DFT results

Crystal, Symmetry, Case, Functional, Remark, Elastic Debye temperature [K], lab value
Sr2CdZnO2Se2, P3m1, -, hybrid DFT (HSE06), -, 273.1, -
NbMo, C2/m, -, HSEsol, -, 380.7, "Nb0.5Mo0.5 (alloy, bcc, Im-3m): Debye temperature = 380 K (calorimetric)"
Sr2CaIrS6, P21/c, -, DFT-PBEsol, -, 273.9, -
Y3CoC4, C2/m, on the lattice of Ca3CoC4, DFT-PBEsol, -, 353.1, -
BaPdGa, P21/c, -, DFT-PBEsol, -, 155.4, -
CdPtPd2, P4/mmm, -, DFT (r2SCAN), -, 238.1, -
4H-SiC, -, -, hybrid DFT (HSE06), -, 1190, "Debye temperature = 1300 K (4H, 300 K)"
Sr2YScPd4Zn4, C2/m, -, DFT-PBEsol, -, 207.0, -
NbAs2, C2/m, started as C2, DFT-PBEsol, -, 453.4, -
Cu2In3Bi2, C2/m, -, DFT-PBEsol, -, 174.8, -
Ti3SiC, Cmcm, -, hybrid DFT (HSE06), -, 719.9, -
Pb4CaO5, I4/m, -, DFT-PBEsol, -, 206.2, -
ordered BaSe0.8Te0.2, I4/m, -, DFT (r2SCAN), -, 206.1, -
Mg4STe3, P3m1, -, DFT (r2SCAN), -, 217.2, -
In3B2PAs4, Imm2, -, MACE-MPA-0 (machine-learned potential), -, 218.6, -
ScMnGe, P4/nmm, -, SevenNet-l3i5 (machine-learned potential), -, 311.2, -
Sc2InTe, R-3m, -, DFT (r2SCAN), -, 263.3, -
YAuZn, Pnma, -, PET-OMAD-S (machine-learned potential), -, 195.6, -
TiGe2O6, P-31m, -, DFT-PBEsol, -, 774.7, -
BaPdRhGe2, C2, -, MACE-MPA-0 (machine-learned potential), -, 218.7, -
Ni3Fe, P63/mmc, -, EAM (force field), -, 555.6, "Ni3Fe (phase not stated): Debye temperature = 400 K (calorimetric, approximate value, specific heat)"
Co2Pd3Pt3, Fmmm, -, MACE-MPA-0 (machine-learned potential), not the ground state, 326.7, -
Al2TiN3, Cmmm, lattice fixed to that of Sc2TiN3, DFT-PBEsol, -, 739.3, -
Rb2SnBr2I2, I4/mmm, -, hybrid DFT (HSE06), -, 116.5, -